Calculations on the (0001) surface of 4Hc-TaSe2 (P63mc) (ending in Se over Ta) with r2SCAN+rVV10 yield a surface energy averaged over both terminations of 0.19 J/m2, an E_cleav of 24.1 meV/Å^2 and a mean tensile surface stress averaged over in-plane directions of 0.0 N/m. With DFT-r2SCAN, we obtain for the (110) surface of L12 FePd3 (Pm-3m) (ending in FePd over 2 Pd and, on the other side, ending in 2 Pd over FePd) a surface energy averaged over both terminations of 1.86 J/m2 and a mean tensile surface stress averaged over in-plane directions of 1.3 N/m. With DFT-r2SCAN, we obtain for a tetragonal LaCoSi3(101) slab (No. 107) (top layer a half layer of La, then Si) a surface energy averaged over both terminations of 1.43 J/m2 and a mean tensile surface stress averaged over in-plane directions of 2.2 N/m. Calculations on a monoclinic molybdenum tetraphosphide(110) slab (No. 15) (top layer 2 P, then P and, on the other side, top layer P, then P and MoP) with DFT-r2SCAN yield a surface energy averaged over both terminations of 1.35 J/m2 and a mean tensile surface stress averaged over in-plane directions of 1.5 N/m. With DFT-r2SCAN, we obtain for the (100) surface of GdCoC (P42/mmc) (ending in Co2C over Gd2C and, on the other side, ending in Gd2C over Co2C) a surface energy averaged over both terminations of 1.99 J/m2 and a mean tensile surface stress averaged over in-plane directions of 1.2 N/m. Calculations on a rhombohedral Sr7Hf(BO3)6(10-11) slab (No. 148) (top layer Sr, then O and, on the other side, top layer O, then B) with DFT-r2SCAN yield a surface energy averaged over both terminations of 0.96 J/m2, a position of filled surface states above the valence band edge of 0.64 eV and a mean tensile surface stress averaged over in-plane directions of 0.3 N/m. With DFT-r2SCAN, we obtain for the (110) surface of Y5Ir3 (P4/ncc) (ending in half a plane of Y over Ir and, on the other side, ending in half a plane of Y over Y2Ir2) a surface energy averaged over both terminations of 1.36 J/m2 and a mean tensile surface stress averaged over in-plane directions of 0.6 N/m. Calculations on a tetragonal ordered Ge0.75Si0.25(001) slab (No. 115) (top layer Ge, then Si and, on the other side, top layer Ge, then Ge and Si) with DFT-r2SCAN yield a surface energy averaged over both terminations of 1.17 J/m2, an energy separation of unfilled surface states below the conduction-band bottom of 0.55 eV and a mean tensile surface stress averaged over in-plane directions of 0.7 N/m. Calculations on a rhombohedral ordered Cd0.5Zn0.5Te(01-18) slab (No. 160) (top layer Te, then CdZnTe and, on the other side, top layer CdZnTe, then Te) with r2SCAN+rVV10 yield a surface energy averaged over both terminations of 0.38 J/m2 and a mean tensile surface stress averaged over in-plane directions of 0.3 N/m. With r2SCAN+rVV10, we obtain for the (0001) surface of CrS2 (R3m) (ending in S over Cr) a surface energy averaged over both terminations of 0.19 J/m2, an E_cleav of 23.8 meV/Å^2 and a mean tensile surface stress averaged over in-plane directions of 0.1 N/m. Calculations on a monoclinic ordered Ga0.125Al0.875N(11-1) slab (No. 8) (top layer 2 Al, then 2 N, 2 N and 2 Al and, on the other side, top layer GaAl, then 2 N) with DFT-r2SCAN yield a surface energy averaged over both terminations of 3.32 J/m2 and a mean tensile surface stress averaged over in-plane directions of -0.7 N/m. With DFT-r2SCAN, we obtain for a hexagonal Zr5FeSb3(10-11) slab (No. 193) (top layer Zr (out of ZrFe), then Sb, Zr, ZrSb, Zr, Sb, Zr, ZrFe, Sb, Zr, ZrSb, Zr, Sb, ZrFe, Zr, Sb, Zr, ZrSb, Zr, Sb, Zr, ZrFe and Sb and, on the other side, top layer Zr, then Fe (out of ZrFe) and Sb) a surface energy averaged over both terminations of 1.53 J/m2 and a mean tensile surface stress averaged over in-plane directions of 1.6 N/m. Calculations on an orthorhombic Sr2Al6O11(001) slab (No. 58) (top layer AlO2 (out of AlO4), then Sr4Al2O6 and, on the other side, top layer 2 O (out of AlO4), then Al2O2) with DFT-r2SCAN yield a surface energy averaged over both terminations of 1.67 J/m2, a position of filled surface states above the valence band edge of 1.06 eV, an energy separation of unfilled surface states below the conduction-band bottom of 0.83 eV and a mean tensile surface stress averaged over in-plane directions of 0.4 N/m. With DFT-r2SCAN, we obtain for a tetragonal LaMnIrSi2(103) slab (No. 119) (top layer Ir, then Si and, on the other side, top layer Mn, then Si) a surface energy averaged over both terminations of 1.45 J/m2 and a mean tensile surface stress averaged over in-plane directions of 0.4 N/m. With DFT-r2SCAN, we obtain for a cubic SrIrP(110) slab (No. 198) (top layer 2 Sr, then SrIrP and, on the other side, top layer SrIrP, then IrP) a surface energy averaged over both terminations of 1.22 J/m2 and a mean tensile surface stress averaged over in-plane directions of 0.1 N/m. Calculations on a trigonal LaScPt2Si2(10-10) slab (No. 164) (top layer LaSc, then PtSi and, on the other side, top layer PtSi, then PtSi) with DFT-r2SCAN yield a surface energy averaged over both terminations of 1.82 J/m2 and a mean tensile surface stress averaged over in-plane directions of 0.4 N/m. With DFT-r2SCAN, we obtain for a cubic ScTiFe4(110) slab (No. 216) (top layer a half layer of Fe, then ScTiFe2) a surface energy averaged over both terminations of 2.44 J/m2 and a mean tensile surface stress averaged over in-plane directions of 1.2 N/m. Calculations on a tetragonal Ti2MnCoRh2Ga2(101) slab (No. 115) (top layer a half layer of MnCo, then 2 Ti and, on the other side, top layer a half layer of MnCo, then 2 Ga) with DFT-r2SCAN yield a surface energy averaged over both terminations of 2.10 J/m2 and a mean tensile surface stress averaged over in-plane directions of 1.6 N/m. Calculations on the (01-1) surface of BaAg2SnTeSe3 (P1) (ending in half a plane of Ba over Se) with r2SCAN+rVV10 yield a surface energy averaged over both terminations of 0.51 J/m2 and a mean tensile surface stress averaged over in-plane directions of 0.1 N/m. Calculations on the (01-18) surface of HgCdS2 (R3m) (ending in HgCdS2 over HgCdS2) with r2SCAN+rVV10 yield a surface energy averaged over both terminations of 0.47 J/m2 and a mean tensile surface stress averaged over in-plane directions of 0.2 N/m. Calculations on an orthorhombic BeSiAsP(011) slab (No. 24) (top layer As, then Be and, on the other side, top layer Be, then P) with DFT-r2SCAN yield a surface energy averaged over both terminations of 1.42 J/m2 and a mean tensile surface stress averaged over in-plane directions of 2.5 N/m. Calculations on the (101) surface of LaMn4Al8 (I4/mmm) (ending in half a plane of Al over Al and Mn2Al2 and, on the other side, ending in half a plane of Al over LaMn2Al2) with DFT-r2SCAN yield a surface energy averaged over both terminations of 1.47 J/m2 and a mean tensile surface stress averaged over in-plane directions of 0.3 N/m. Calculations on a cubic TbPt4In(111) slab (No. 216) (top layer In, then Pt and, on the other side, top layer 3 Pt, then Tb) with DFT-r2SCAN yield a surface energy averaged over both terminations of 1.41 J/m2 and a mean tensile surface stress averaged over in-plane directions of 1.5 N/m. With DFT-r2SCAN, we obtain for a double perovskite LiBa2OsO6(100) slab (top layer O, then 2 Ba and, on the other side, top layer LiOsO4, then O) a surface energy averaged over both terminations of 1.06 J/m2 and a mean tensile surface stress averaged over in-plane directions of 0.6 N/m. Calculations on the (101) surface of Sr2CaMg (P4mm) (ending in half a plane of Ca over Sr and, on the other side, ending in half a plane of Ca over Mg) with DFT-r2SCAN yield a surface energy averaged over both terminations of 0.52 J/m2 and a mean tensile surface stress averaged over in-plane directions of 0.2 N/m. Calculations on the (111) surface of antiperovskite Mn3SnN (Pm-3m) (ending in N over Mn3Sn and, on the other side, ending in Mn3Sn over N) with DFT-r2SCAN yield a surface energy averaged over both terminations of 1.13 J/m2 and a mean tensile surface stress averaged over in-plane directions of 1.0 N/m. With DFT-r2SCAN, we obtain for a tetragonal HfTiCu2Sn4(101) slab (No. 99) (top layer a half layer of Sn, then Sn and, on the other side, top layer a half layer of Sn, then CuSn) a surface energy averaged over both terminations of 1.17 J/m2 and a mean tensile surface stress averaged over in-plane directions of 2.2 N/m. With r2SCAN+rVV10, we obtain for a monoclinic CuHgInTe3(100) slab (No. 8) (top layer CuTe, then Te and, on the other side, top layer HgTe, then In) a surface energy averaged over both terminations of 0.44 J/m2 and a mean tensile surface stress averaged over in-plane directions of 0.0 N/m. With DFT-r2SCAN, we obtain for an orthorhombic Rh8Zn5B4(110) slab (No. 65) (top layer B, then Rh and, on the other side, top layer Zn, then Rh) a surface energy averaged over both terminations of 1.86 J/m2 and a mean tensile surface stress averaged over in-plane directions of 1.9 N/m. Calculations on a C15 HoIr2(111) slab (top layer a half layer of Ho, then Ir and, on the other side, top layer a half layer of Ho, then 3 Ir) with DFT-r2SCAN yield a surface energy averaged over both terminations of 2.23 J/m2 and a mean tensile surface stress averaged over in-plane directions of 2.7 N/m. With DFT-r2SCAN, we obtain for a tetragonal Zr3Ga2(100) slab (No. 127) (top layer Zr, then Ga and, on the other side, top layer Ga, then Zr) a surface energy averaged over both terminations of 1.91 J/m2 and a mean tensile surface stress averaged over in-plane directions of 1.2 N/m. Calculations on a tetragonal Fe6CoSi(001) slab (No. 123) (top layer FeSi, then 2 Fe and, on the other side, top layer 2 Fe, then FeCo) with DFT-r2SCAN yield a surface energy averaged over both terminations of 2.26 J/m2 and a mean tensile surface stress averaged over in-plane directions of 1.7 N/m.